Simulation summary

DFT (r2SCAN) gives Nb2 Rh1 Ti3 (space group Cmmm) a hyperbolic bandwidth of 0.00 eV and a mean imaginary dielectric constant ε₂ due to interband transitions at wavelengths of 800 to 2500 nm of 56.
r2SCAN+rVV10 predicts that PtAu2Bi6 (space group P-31m) has a hyperbolic bandwidth of 0.00 eV and a mean imaginary dielectric constant ε₂ due to interband transitions at wavelengths of 800 to 2500 nm of 68.